a search for hops corrected in HSE06 (with a learned potential, which alone relaxed some or all structures) run on gadolinium ruthenate [Fd-3m] finished: lowest barrier to long-range interstitial Cu migration with the HSE06 hybrid functional = 2.02 eV
a search for hops corrected in HSE06 (with a learned potential, which alone relaxed some or all structures) run on ε-bismuth oxide (remark: here with no correction for the supercell's size) finished: lowest barrier to long-range interstitial Cu migration with the HSE06 hybrid functional = 0.44 eV
a search for hops corrected in HSE06 (with a learned potential, which alone relaxed some or all structures) run on distorted-rutile niobium dioxide [I4_1/a] finished: lowest barrier to long-range interstitial Cu migration with the HSE06 hybrid functional = 0.24 eV
HSE06 (on a learned potential's structures, which DFT didn't relax again where its forces were small, with any size correction from that potential's own relaxations, and in HSE06's lattice) run on Ba2Cr2Ti4O13 [C2/m] finished: lowest barrier to long-range interstitial Cu migration with the HSE06 hybrid functional = 0.61 eV
HSE06 (on a learned potential's structures, which DFT didn't relax again where its forces were small, with any size correction from that potential's own relaxations, and in HSE06's lattice) run on BaHf(BO3)2 [R-3], ion: Cu, by: interstitial, directions: 1 finished: lowest barrier to long-range interstitial Cu migration with the HSE06 hybrid functional = 0.25 eV
HSE06 (on a learned potential's structures, which DFT didn't relax again where its forces were small, with any size correction from that potential's own relaxations, and in HSE06's lattice) run on GaCr2VO6 [C2/c], ion: Cu, by: interstitial, directions: 1 finished: lowest barrier to long-range interstitial Cu migration with the HSE06 hybrid functional = 2.07 eV
HSE06 (on a learned potential's structures, which DFT didn't relax again where its forces were small, with any size correction from that potential's own relaxations, and in HSE06's lattice) run on AlCrV2O6 [R3], ion: Cu, by: interstitial, directions: 1 finished: lowest barrier to long-range interstitial Cu migration with the HSE06 hybrid functional = 2.54 eV
HSE06 (on a learned potential's structures, which DFT didn't relax again where its forces were small, with any size correction from that potential's own relaxations, and in HSE06's lattice) run on ferric oxide [Ia-3] finished: lowest barrier to long-range interstitial Cu migration with the HSE06 hybrid functional = 0.79 eV
HSE06 (on a learned potential's structures, which DFT didn't relax again where its forces were small, with any size correction from that potential's own relaxations, and in HSE06's lattice) run on manganese orthoborate [Pnnm] finished: lowest barrier to long-range interstitial Cu migration with the HSE06 hybrid functional = 0.84 eV
a search for hops corrected in HSE06 (with a learned potential, which alone relaxed some or all structures) run on LuAP perovskite, ion: Cu, by: interstitial, directions: 1 finished: lowest barrier to long-range interstitial Cu migration with the HSE06 hybrid functional = 0.52 eV
HSE06 (on a learned potential's structures, which DFT didn't relax again where its forces were small, with any size correction from that potential's own relaxations, and in HSE06's lattice) run on BeGa2O4 [Pnma], ion: Cu, by: interstitial, directions: 1 finished: lowest barrier to long-range interstitial Cu migration with the HSE06 hybrid functional = 0.79 eV
a search for hops corrected in HSE06 (with a learned potential, which alone relaxed some or all structures) run on TlFeO3 [Pnma], ion: Cu, by: interstitial, directions: 1 finished: lowest barrier to long-range interstitial Cu migration with the HSE06 hybrid functional = 0.33 eV